Computed values

RhSr$_{2}$BaO$_{5}$ (Immm); DFT (r2SCAN); formation energy: -2.41 eV/atom
WTa$_{2}$TiS$_{8}$ (P2/m); DFT (LDA); density of states within about 0.4 eV of the Fermi level: 0.475 states/eV per atom
Sr$_{2}$SI$_{2}$ (P-3m1); HSE06+BSE; median energy of the optical transitions: 6.221 eV
beta-tridymite SiO2 (P63/mmc), +2.4% shear strain between [1-100] and [0001]; hybrid DFT (HSE06) (remark: doubtful); hole mass (harmonic mean over directions): 1.410 m_e